- boron nitride in F-43m, No. 216, Ni_B center, charge -1, spin 1, about Cs symmetry, nucleus: B with 4 N at 1.50 to 1.58 Å, 2.64 Å from the atom with the most spin, mean of 2 alike: r²SCAN on HSE06 geometries (remark: in a test radical the isotropic part was over 25% off the all-electron value) isotropic ¹¹B hyperfine coupling constant -2.73 MHz, dipolar hyperfine coupling T of ¹¹B (A∥ = a_iso + 2T) 1.16 MHz